Relaxed structures from a DFT study of interstitial O at the C core of the 90° Shockley partial in SiC (F-43m)

They can include metastable forms and reference structures, such as a clean host or a free molecule. Learned potentials proposed many of the starting structures, and made any amorphous part.

The defect in the perfect supercell (C288OSi288, charge -2), relaxed in r2SCAN:
577
Lattice="16.0065 -15.0911 0 16.0065 15.0911 0 0 0 12.3218" pbc="T T T"
C 16.003 -13.205 0
C 12.446 -10.69 0
C 17.779 -10.69 0.001
Si 14.227 -10.062 -0.001
C 8.892 -8.175 -0.001
C 14.224 -8.176 0
C 19.54 -8.173 0.012
Si 10.671 -7.547 -0.001
Si 16.006 -7.548 0
Si 21.318 -7.529 0.001
C 10.671 -5.662 -0.001
C 16.005 -5.66 0
C 21.332 -5.638 0.012
Si 7.114 -5.03 0
Si 12.45 -5.032 -0.001
Si 17.787 -5.032 0
C 7.115 -3.148 0
C 12.45 -3.148 0
C 17.784 -3.143 0
C 23.118 -3.139 0.001
C 28.46 -3.136 0
Si 3.555 -2.516 -0.001
Si 8.894 -2.516 -0.001
Si 14.228 -2.515 -0.001
Si 19.564 -2.514 0
C 3.552 -0.637 0
C 8.894 -0.638 0
C 14.229 -0.63 0
C 19.562 -0.625 0
C 24.897 -0.626 0
C 30.234 -0.626 0
Si 0 0.002 -0.001
Si 10.673 -0.005 0.005
Si 16.005 0.001 -0.001
Si 21.341 0.001 -0.001
Si 26.675 -0.001 -0.001
C 5.322 1.865 0
C 10.68 1.864 0.01
C 16.008 1.887 0
C 21.341 1.889 0
C 26.675 1.888 0
Si 7.103 2.497 0.019
Si 12.447 2.517 0.002
Si 17.783 2.516 0
Si 23.119 2.515 -0.001
Si 28.454 2.515 -0.001
C 12.473 4.401 0.01
C 17.788 4.403 0
C 23.12 4.403 -0.001
Si 14.233 5.03 0.005
Si 19.563 5.031 0
Si 24.898 5.03 -0.001
C 14.236 6.918 0
C 19.566 6.917 0
Si 16.006 7.545 -0.001
Si 21.342 7.546 0
Si 10.684 7.561 0.019
C 16.009 9.432 0
C 21.343 9.431 0
C 10.685 9.452 0
Si 17.784 10.06 0
C 17.784 11.945 0
Si 14.228 12.578 -0.001
C 7.055 4.317 0.098
C 8.951 7 0.098
Si 15.116 -12.576 1.539
C 15.111 -10.69 1.54
Si 11.559 -10.062 1.54
Si 16.895 -10.062 1.539
C 11.558 -8.176 1.54
C 16.884 -8.174 1.544
C 22.228 -8.173 1.54
Si 8.003 -7.546 1.54
Si 13.338 -7.547 1.54
Si 18.667 -7.548 1.543
C 8.004 -5.661 1.54
C 13.338 -5.662 1.54
C 18.669 -5.656 1.543
Si 9.783 -5.032 1.54
Si 15.118 -5.031 1.54
Si 20.452 -5.024 1.543
Si 25.784 -5.032 1.537
C 4.447 -3.146 1.54
C 9.783 -3.149 1.54
C 15.117 -3.145 1.54
C 20.448 -3.134 1.544
C 25.787 -3.139 1.541
Si 6.226 -2.514 1.54
Si 11.562 -2.518 1.542
Si 16.896 -2.515 1.54
Si 22.23 -2.515 1.539
Si 27.564 -2.516 1.539
C 0.887 -0.63 1.54
C 6.225 -0.635 1.54
C 11.565 -0.639 1.544
C 16.895 -0.628 1.54
C 22.229 -0.624 1.54
C 27.565 -0.627 1.54
Si 2.667 0.001 1.539
Si 8.009 -0.004 1.544
Si 13.338 0 1.541
Si 18.673 0.002 1.54
Si 24.008 0 1.54
Si 29.343 -0.001 1.54
C 2.663 1.885 1.541
C 13.343 1.883 1.542
C 18.674 1.889 1.54
C 24.008 1.888 1.54
C 29.342 1.886 1.54
Si 4.446 2.518 1.537
Si 9.781 2.527 1.536
Si 15.117 2.516 1.541
Si 20.451 2.517 1.54
Si 25.787 2.515 1.54
C 9.779 4.403 1.531
C 15.128 4.401 1.544
C 20.454 4.403 1.54
C 25.786 4.401 1.54
Si 11.548 5.027 1.536
Si 16.898 5.031 1.542
Si 22.231 5.031 1.54
C 16.901 6.918 1.54
C 22.232 6.917 1.54
Si 13.344 7.542 1.544
Si 18.675 7.546 1.54
C 13.343 9.434 1.54
C 18.676 9.432 1.54
Si 15.116 10.06 1.54
Si 20.453 10.062 1.54
C 15.118 11.948 1.54
Si 16.895 12.576 1.54
C 20.43 -10.689 1.551
Si 24.02 -7.53 1.558
C 24.001 -5.639 1.551
C 8.01 1.864 1.55
Si 6.213 5.014 1.558
C 11.583 6.917 1.55
C 16.002 -13.205 3.081
Si 17.784 -12.575 3.08
C 12.445 -10.691 3.08
C 17.773 -10.689 3.083
Si 14.225 -10.062 3.08
Si 19.555 -10.06 3.081
C 8.892 -8.176 3.08
C 14.222 -8.176 3.081
C 19.555 -8.172 3.083
Si 10.671 -7.547 3.08
Si 16.003 -7.546 3.081
Si 21.344 -7.548 3.075
C 10.671 -5.663 3.08
C 16.003 -5.659 3.081
C 21.336 -5.654 3.083
Si 7.115 -5.03 3.08
Si 12.45 -5.033 3.08
Si 17.784 -5.03 3.08
Si 23.116 -5.024 3.081
C 7.116 -3.147 3.081
C 12.451 -3.149 3.081
C 17.782 -3.141 3.081
C 23.115 -3.134 3.084
C 28.455 -3.144 3.08
Si 3.558 -2.513 3.08
Si 8.896 -2.518 3.082
Si 14.229 -2.516 3.08
Si 19.562 -2.512 3.081
Si 24.896 -2.516 3.08
C 3.557 -0.629 3.08
C 8.897 -0.639 3.083
C 14.23 -0.631 3.081
C 19.561 -0.624 3.081
C 24.897 -0.626 3.081
C 30.233 -0.629 3.08
Si -0.001 0 3.08
Si 5.338 0.004 3.079
Si 10.673 0.001 3.081
Si 16.006 0 3.08
Si 21.34 0.003 3.08
Si 26.675 -0.001 3.08
C 5.335 1.886 3.08
C 10.674 1.881 3.08
C 16.009 1.886 3.081
C 21.341 1.89 3.08
C 26.675 1.887 3.08
Si 7.12 2.518 3.079
Si 12.448 2.516 3.08
Si 17.785 2.517 3.08
Si 23.119 2.516 3.08
Si 28.454 2.514 3.08
C 7.112 4.401 3.095
C 12.455 4.4 3.08
C 17.79 4.403 3.081
C 23.12 4.403 3.08
Si 8.896 5.027 3.068
Si 14.227 5.029 3.081
Si 19.565 5.032 3.08
Si 24.898 5.03 3.08
C 8.891 6.918 3.095
C 14.239 6.916 3.083
C 19.567 6.918 3.08
Si 10.669 7.538 3.079
Si 16.009 7.545 3.081
Si 21.343 7.547 3.08
C 10.67 9.432 3.08
C 16.01 9.432 3.081
C 21.344 9.431 3.08
Si 12.446 10.056 3.079
Si 17.785 10.062 3.08
C 17.786 11.947 3.08
Si 14.226 12.574 3.08
Si 15.115 -12.576 4.62
C 15.108 -10.69 4.62
C 20.446 -10.687 4.62
Si 11.558 -10.062 4.62
Si 16.889 -10.061 4.62
C 11.557 -8.176 4.62
C 16.889 -8.173 4.62
C 22.225 -8.171 4.62
Si 8.004 -7.546 4.62
Si 13.336 -7.548 4.62
Si 18.673 -7.545 4.62
C 8.004 -5.662 4.62
C 13.337 -5.662 4.62
C 18.669 -5.656 4.62
C 24.004 -5.655 4.62
Si 9.784 -5.033 4.62
Si 15.117 -5.031 4.62
Si 20.451 -5.03 4.62
Si 25.784 -5.036 4.62
C 9.785 -3.152 4.62
C 4.448 -3.144 4.62
C 15.117 -3.145 4.62
C 20.448 -3.139 4.62
C 25.786 -3.143 4.62
Si 6.227 -2.513 4.62
Si 11.562 -2.517 4.62
Si 16.895 -2.515 4.62
Si 22.227 -2.51 4.62
Si 27.563 -2.518 4.62
C 0.888 -0.629 4.62
C 6.226 -0.63 4.62
C 11.564 -0.634 4.62
C 16.896 -0.628 4.62
C 22.227 -0.621 4.62
C 27.564 -0.629 4.62
Si 2.669 0.003 4.62
Si 8.008 0.001 4.62
Si 13.339 0 4.62
Si 18.673 0.003 4.62
Si 24.007 0.001 4.62
Si 29.343 -0.002 4.62
C 2.665 1.887 4.62
C 8.006 1.882 4.62
C 13.343 1.884 4.62
C 18.675 1.889 4.62
C 24.008 1.889 4.62
C 29.341 1.886 4.62
Si 4.449 2.52 4.62
Si 9.785 2.518 4.62
Si 15.117 2.515 4.62
Si 20.452 2.517 4.62
Si 25.786 2.515 4.62
C 9.783 4.4 4.62
C 15.123 4.401 4.62
C 20.455 4.404 4.62
C 25.786 4.401 4.62
Si 6.229 5.031 4.62
Si 11.558 5.026 4.62
Si 16.897 5.03 4.62
Si 22.231 5.031 4.62
C 11.565 6.915 4.62
C 16.903 6.917 4.62
C 22.233 6.917 4.62
Si 8.003 7.54 4.62
Si 13.339 7.541 4.62
Si 18.677 7.546 4.62
C 13.34 9.431 4.62
C 18.677 9.433 4.62
Si 15.115 10.059 4.62
Si 20.454 10.063 4.62
C 15.117 11.947 4.62
Si 16.895 12.577 4.62
C 7.112 4.401 6.145
C 8.891 6.918 6.146
C 16.002 -13.206 6.16
Si 17.784 -12.575 6.161
C 12.445 -10.691 6.161
C 17.773 -10.689 6.157
Si 14.225 -10.062 6.161
Si 19.555 -10.06 6.159
C 8.892 -8.176 6.161
C 14.222 -8.176 6.16
C 19.555 -8.172 6.158
Si 10.671 -7.547 6.161
Si 16.003 -7.547 6.16
Si 21.344 -7.548 6.166
C 10.671 -5.663 6.161
C 16.003 -5.659 6.16
C 21.336 -5.654 6.159
Si 7.115 -5.03 6.16
Si 12.45 -5.033 6.16
Si 17.784 -5.03 6.161
Si 23.116 -5.024 6.16
C 7.116 -3.147 6.16
C 12.451 -3.15 6.16
C 17.782 -3.141 6.16
C 23.115 -3.134 6.157
C 28.455 -3.144 6.161
Si 3.558 -2.513 6.161
Si 8.896 -2.518 6.159
Si 14.229 -2.516 6.161
Si 19.562 -2.512 6.16
Si 24.896 -2.516 6.161
C 3.557 -0.629 6.16
C 8.897 -0.639 6.157
C 14.23 -0.631 6.16
C 19.561 -0.624 6.16
C 24.897 -0.626 6.16
C 30.233 -0.629 6.16
Si -0.001 0 6.161
Si 5.338 0.004 6.162
Si 10.673 0.001 6.16
Si 16.006 0 6.161
Si 21.34 0.003 6.161
Si 26.675 -0.001 6.161
C 5.335 1.886 6.161
C 10.674 1.881 6.16
C 16.009 1.886 6.16
C 21.341 1.89 6.161
C 26.675 1.887 6.16
Si 7.12 2.518 6.162
Si 12.448 2.516 6.16
Si 17.785 2.517 6.16
Si 23.119 2.516 6.161
Si 28.454 2.514 6.161
C 12.455 4.4 6.16
C 17.79 4.403 6.16
C 23.12 4.403 6.161
Si 8.896 5.027 6.173
Si 14.227 5.029 6.16
Si 19.565 5.032 6.16
Si 24.898 5.03 6.161
C 14.239 6.916 6.157
C 19.567 6.918 6.161
Si 10.669 7.538 6.162
Si 16.009 7.545 6.159
Si 21.343 7.547 6.161
C 10.67 9.432 6.161
C 16.01 9.432 6.16
C 21.344 9.431 6.16
Si 12.446 10.056 6.162
Si 17.785 10.062 6.16
C 17.786 11.947 6.16
Si 14.226 12.574 6.161
Si 15.116 -12.576 7.701
C 15.111 -10.69 7.7
C 20.43 -10.689 7.689
Si 11.559 -10.062 7.701
Si 16.895 -10.062 7.702
C 11.558 -8.176 7.701
C 16.884 -8.174 7.697
C 22.228 -8.173 7.701
Si 8.003 -7.546 7.701
Si 13.338 -7.547 7.701
Si 18.667 -7.548 7.698
Si 24.02 -7.53 7.683
C 8.004 -5.661 7.701
C 13.338 -5.662 7.701
C 18.669 -5.656 7.698
C 24.001 -5.639 7.69
Si 9.783 -5.032 7.701
Si 15.118 -5.031 7.701
Si 20.452 -5.024 7.698
Si 25.784 -5.032 7.704
C 4.447 -3.146 7.7
C 9.783 -3.149 7.7
C 15.117 -3.145 7.701
C 20.448 -3.134 7.697
C 25.787 -3.139 7.7
Si 6.226 -2.514 7.7
Si 11.562 -2.518 7.699
Si 16.896 -2.515 7.701
Si 22.23 -2.515 7.702
Si 27.564 -2.516 7.702
C 0.887 -0.63 7.7
C 6.225 -0.635 7.7
C 11.565 -0.639 7.697
C 16.895 -0.628 7.701
C 22.229 -0.624 7.7
C 27.565 -0.627 7.7
Si 2.667 0.001 7.702
Si 8.009 -0.004 7.697
Si 13.338 0 7.7
Si 18.673 0.002 7.701
Si 24.008 0 7.701
Si 29.343 -0.001 7.701
C 2.663 1.885 7.7
C 8.01 1.864 7.691
C 13.343 1.883 7.699
C 18.674 1.889 7.701
C 24.008 1.888 7.701
C 29.342 1.886 7.7
Si 4.446 2.518 7.704
Si 9.781 2.527 7.705
Si 15.117 2.516 7.7
Si 20.451 2.517 7.701
Si 25.787 2.515 7.701
C 9.779 4.403 7.71
C 15.128 4.401 7.697
C 20.454 4.403 7.701
C 25.786 4.401 7.701
Si 6.213 5.014 7.683
Si 11.548 5.027 7.705
Si 16.898 5.031 7.699
Si 22.231 5.031 7.701
C 11.583 6.917 7.691
C 16.901 6.918 7.7
C 22.232 6.917 7.701
Si 13.344 7.542 7.697
Si 18.675 7.546 7.701
C 13.343 9.434 7.7
C 18.676 9.432 7.7
Si 15.116 10.06 7.7
Si 20.453 10.062 7.7
C 15.118 11.948 7.7
Si 16.895 12.576 7.701
C 7.055 4.318 9.143
C 8.951 7 9.143
C 16.003 -13.205 9.241
Si 17.786 -12.573 9.243
C 12.446 -10.69 9.241
C 17.779 -10.69 9.24
Si 14.227 -10.062 9.241
C 8.892 -8.175 9.241
C 14.224 -8.176 9.241
C 19.54 -8.173 9.229
Si 10.671 -7.547 9.241
Si 16.006 -7.548 9.241
Si 21.318 -7.529 9.24
C 10.671 -5.662 9.241
C 16.005 -5.66 9.241
C 21.332 -5.638 9.229
Si 7.115 -5.03 9.241
Si 12.45 -5.032 9.241
Si 17.787 -5.032 9.241
C 7.115 -3.148 9.241
C 12.45 -3.148 9.241
C 17.784 -3.143 9.241
C 23.118 -3.139 9.24
C 28.46 -3.136 9.241
Si 3.555 -2.516 9.241
Si 8.894 -2.516 9.241
Si 14.228 -2.515 9.241
Si 19.564 -2.514 9.241
Si 24.896 -2.518 9.243
C 3.552 -0.637 9.241
C 8.894 -0.638 9.24
C 14.229 -0.63 9.241
C 19.562 -0.625 9.241
C 24.897 -0.626 9.241
C 30.234 -0.627 9.241
Si 0 0.001 9.241
Si 5.331 -0.004 9.242
Si 10.673 -0.005 9.236
Si 16.005 0.001 9.241
Si 21.341 0.001 9.242
Si 26.675 -0.001 9.241
C 5.322 1.865 9.241
C 10.68 1.864 9.23
C 16.008 1.887 9.241
C 21.341 1.889 9.241
C 26.675 1.888 9.241
Si 7.103 2.497 9.221
Si 12.447 2.517 9.238
Si 17.783 2.516 9.241
Si 23.119 2.515 9.241
Si 28.454 2.515 9.241
C 12.473 4.401 9.23
C 17.788 4.403 9.241
C 23.12 4.403 9.241
Si 14.233 5.03 9.236
Si 19.563 5.031 9.241
Si 24.898 5.03 9.241
C 14.236 6.918 9.24
C 19.566 6.917 9.241
Si 16.006 7.545 9.241
Si 21.342 7.546 9.241
Si 10.684 7.561 9.221
C 16.009 9.432 9.241
C 21.343 9.431 9.241
C 10.685 9.452 9.241
Si 12.451 10.066 9.242
Si 17.784 10.06 9.241
C 17.784 11.945 9.241
Si 14.228 12.578 9.241
Si 19.573 -10.062 9.25
Si 23.125 -5.039 9.25
Si 8.847 5.062 9.32
Si 15.117 -12.576 10.781
C 15.113 -10.69 10.781
C 20.457 -10.687 10.781
Si 11.559 -10.062 10.781
Si 16.897 -10.063 10.781
C 11.559 -8.176 10.781
C 16.889 -8.175 10.781
C 22.114 -8.092 10.782
Si 8.003 -7.546 10.781
Si 13.338 -7.547 10.781
Si 18.675 -7.55 10.781
C 8.004 -5.661 10.781
C 13.338 -5.661 10.781
C 18.672 -5.658 10.781
C 24.008 -5.665 10.781
Si 9.783 -5.031 10.781
Si 15.118 -5.032 10.781
Si 20.457 -5.03 10.781
Si 25.776 -5.04 10.781
C 4.446 -3.147 10.781
C 9.783 -3.149 10.781
C 15.117 -3.145 10.781
C 20.45 -3.138 10.781
C 25.789 -3.14 10.781
Si 6.226 -2.515 10.781
Si 11.561 -2.516 10.781
Si 16.896 -2.516 10.781
Si 22.232 -2.517 10.781
Si 27.564 -2.516 10.781
C 0.887 -0.63 10.781
C 6.224 -0.636 10.781
C 11.562 -0.636 10.781
C 16.895 -0.628 10.781
C 22.229 -0.625 10.781
C 27.566 -0.626 10.781
Si 2.667 0.002 10.781
Si 8.004 0.006 10.781
Si 13.336 0.001 10.781
Si 18.673 0.001 10.781
Si 24.008 0 10.781
Si 29.344 0 10.781
C 2.664 1.883 10.781
C 8.004 1.881 10.781
C 13.34 1.885 10.781
C 18.674 1.888 10.781
C 24.008 1.888 10.781
C 29.343 1.887 10.781
Si 4.451 2.528 10.781
Si 9.806 2.497 10.781
Si 15.114 2.517 10.781
Si 20.451 2.516 10.781
Si 25.787 2.515 10.781
C 9.899 4.318 10.781
C 15.124 4.402 10.781
C 20.454 4.403 10.781
C 25.787 4.402 10.781
Si 11.585 5.014 10.781
Si 16.896 5.031 10.781
Si 22.231 5.031 10.781
Si 6.317 5.062 10.781
O 8.002 5.659 10.781
C 11.564 6.917 10.781
C 16.9 6.917 10.781
C 22.232 6.917 10.781
Si 8.004 7.447 10.781
Si 13.333 7.542 10.781
Si 18.674 7.546 10.781
C 13.345 9.435 10.781
C 18.676 9.431 10.781
Si 15.116 10.06 10.781
Si 20.453 10.061 10.781
C 15.118 11.948 10.781
Si 16.895 12.576 10.781
Si 8.847 5.062 12.242
Si 17.786 -12.573 12.32
Si 19.573 -10.062 12.312
Si 23.125 -5.039 12.313
Si 24.896 -2.518 12.32
Si 5.331 -0.004 12.32
Si 12.451 10.066 12.32
